Simulation summary

Crystal  Symmetry  System  Theory  Remark  Electron effective mass m* [mₑ]
CdZnPbSe4  No. 82  at the lattice parameters of CdZnSnSe4  r2SCAN  -  0.10
CsCuC2  No. 123  at the lattice parameters of RbCuC2  r2SCAN  -  0.41
La2CAt2  P-3m1  -  rev-vdW-DF2  doubtful: the gap is so narrow that the bands may be inverted  0.50
LaTiNO2  No. 24  +2% biaxial strain parallel to (001)  PBEsol  -  0.94
Rb2GeSe2O8  No. 166  -  r2SCAN  -  0.55
Ga4BP5  No. 160  external pressure of 6 GPa  HSE06  -  0.26
C3H3BrN2O3  No. 11  +0.5% biaxial strain parallel to (001)  r²SCAN+rVV10  -  4.26
Rb2LiAgBr2Cl2  Pmm2  -  PBEsol  -  0.37
Pb3CdS2Se2  No. 160  -0.75% biaxial strain parallel to (11-20)  vdW-DF-cx  doubtful  0.15
SrO2  No. 139  external pressure of 3 GPa  r2SCAN  -  0.58
SO3  Ama2  -  LMBJ  doubtful  0.95
Sr2TeSeV4O16  No. 12  external pressure of 4.5 GPa  PBEsol  -  1.22
Mo3SSe5  No. 8  +0.75% biaxial strain parallel to (001)  rev-vdW-DF2  doubtful  0.62
C9H9NO2  No. 2  +2.4% biaxial strain parallel to (001)  r²SCAN+D3(BJ)-ATM  doubtful  1.61
SnH3Br  No. 36  -  HSEsol  -  0.46
C3H7PO2  P-1  at 4 GPa  LDA  doubtful  2.97
NaCrSe2  No. 164  -  MGGAC  doubtful  0.53
C6H2B2Cl2Se4  No. 2  external pressure of 2 GPa  r²SCAN+D4  -  1.06
Na2ZnBr2I2  No. 1  -  HSE06  -  0.38
InAlSe2  No. 122  external pressure of 0.5 GPa  GLLB-SC  -  0.37
C6H16O14  No. 2  -  r²SCAN+D3(BJ)  -  0.68
K2Li2HfS4  No. 12  -  PBEsol  doubtful  0.48
Pb3Hg3S2Se4  No. 8  -  PBEsol  -  0.29
anticotunnite Li2O  -  external pressure of 4 GPa  PBEsol  doubtful: two programs disagree under PBEsol  0.85
C4H8N3O4As  No. 1  -  N12  doubtful  5.40
Be2Mg3Se2Te3  No. 160  -2% biaxial strain parallel to (0001)  r2SCAN  -  0.24
chloranil (C6Cl4O2)  -  +1.5% biaxial strain parallel to (001)  HSE06+D3  doubtful  4.86
Ag2LaSbTe3S  No. 6  at the lattice parameters of Na2LaSbTe3S  HSE06  doubtful  0.30
C15H7Cl2N4O2  No. 14  -  r²SCAN+D3(BJ)  -  1.03
Ag2MgSiTe4  I-4  -  PBEsol  -  0.10
CdZnGeSe4  No. 82  (001) biaxial strain, ε_∥ = -4.5%, ε_⊥ = 0  HSE06  -  0.17
C22H32Se4  No. 2  at the lattice parameters of C22H32S4  HSE06+D3(BJ)  doubtful  4.00